Simulation summary

amorphous Al₂O₃ surface bearing 7.2 OH groups per nm², reaction O-[C3H9Si]* + MoCl5 → O-MoCl4* + [C3H9Si]Cl at a full inhibitor layer of (dimethylamino)trimethylsilane (bound by SiMe3(NMe2) + H* → SiC3H9* + C2H7N; 2.7 per nm²), less one molecule per cell,, 1.11 nm² cell
functional: r²SCAN+rVV10
remark: one patch of a glass that a learned potential made; the slab has a lower form
reacting Si-Cl distance at the transition state: 2.59 Å
reacting Mo-O distance at the transition state: 1.89 Å
reacting Si-O distance at the transition state: 2.10 Å
reacting Mo-Cl distance at the transition state: 2.45 Å

β-trisilicon tetranitride, Caᵢ migration, path: the lowest for long-range travel along one line, charge +2
functional: PBEsol
remark: not checked against measurements
migration barrier: 0.16 eV
migration volume (positive if pressure raises the barrier): 0.5 Å³
slope of the migration barrier with tensile biaxial strain in the (001) plane: -25 meV/%
slope of the migration barrier with tensile strain under uniaxial stress along [100]: -7 meV/%